Within HSE06 with spin-orbit coupling, InSeI (space group P3m1) is found to have an excess of the least direct gap over the band gap by HSE06 with spin-orbit coupling of 0.00 eV and a narrowing of HSE06's band gap by spin-orbit coupling of 0.35 eV.